DFT results

monoclinic Mo2Se6Ta in Cm, (001) biaxial strain, ε = -1.6% | r2SCAN+D3(BJ) | cell parameter a: 17.20 Å | b-axis lattice constant: 3.311 Å | c-axis lattice parameter: 6.705 Å | volumetric mass density: 7.684 g/cm^3 | nearest-neighbor distance averaged over all atoms: 2.527 Å | shortest Se–neighbor distance in the first coordination shell: 2.506 Å